{"formula": "Mg2IrPt9", "sg": "P4/mmm", "xc": "DFT-r2SCAN", "total magnetic moment per atom [μ_B/atom]": 0.1}